Simulation summary

## Ru(CH2CHCHCH2)(PhEt) adsorbed on Ru(0001) precovered with 7.5 CO per nm², 1.59 nm² cell, PhEt: ethylbenzene
RPBE//rev-vdW-DF2 results
remark: the same calculation in rev-vdW-DF2 missed its lab check on clean surfaces; an adsorbate's ring lies on the surface, and has nearly left its metal; an adsorbed state may be short-lived; a bond is so stretched that an adsorbate may be little more than its pieces
change in adsorption energy from the clean surface (positive if weaker): 3.80 eV

## CH2OH adsorbed on Rh(211) precovered with 1.7 (EtCp) per nm², 1.78 nm² cell
rev-vdW-DF2 results
remark: this method missed its lab check on clean surfaces; the clean surface's cell may differ in width
change in adsorption energy from the clean surface (positive if weaker): 0.08 eV